First-principles data

Within r²SCAN, Cr segregated to the (21-31) twin boundary of hcp Ru (one solute atom per 0.93 nm²) (remark: this method missed its lab check) is found to have a segregation energy from a substitutional site in bulk Ru (negative if bound) (most stable site) of -0.30 eV.